Calculated properties

We ran PET-OMat-S+D3(BJ) (machine-learned potential) on K2 Se4 Tl1 V1 (space group I-42m, #121) ([001] axis strained by +2%, remaining dimensions unchanged) and found that its strain-induced change in total energy is 1.886 meV atom⁻¹ and its uniaxial tensile stress (negative in compression) is 0.997 GPa.

When MoTi5N6 (space group P4/mmm) is calculated with r2SCAN, the E_f is -1.65 eV/atom.

When Ag1 Ga2 Na1 S2 Te2 (space group C2, #5) (same cell size and shape as NaAgAl2S2Te2) is calculated with r2SCAN, the static relative permittivity is 10.3.

We ran rVV10 on Mo3S4SeTe (space group Cm) (at 4 GPa) and found that its lowest ω_opt(Γ) (< 0 if imaginary) is 94.33 cm⁻¹.

We ran SevenNet-l3i5 (machine-learned potential) on Al2 Ga1 Ir2 Ti3 Zn1 (space group Amm2, #38) and found that its lowest ω_opt(Γ) (< 0 if imaginary) is 64.70 cm⁻¹.

When As4 Ga2 In3 P1 (space group Cm, #8) is calculated with HSEsol, the me* is 0.05 m0.

We ran HSE06 on Al1 As1 Ga4 Sb4 (space group I-4m2, #119) and found that its calculated Eg^dir is 0.866 eV, its hole conductivity effective mass (directional harmonic mean) is 0.111 m0, its G_Hill is 36.16 GPa, its polycrystalline Young's modulus (Hill) is 89.49 GPa, its C11 is 111.3 GPa and its C12 is 19.66 GPa.

We ran PBEsol on C2 Hf3 N2 Ti1 (space group Cmmm, #65) and found that its ΘD (elastic) is 605.4 K.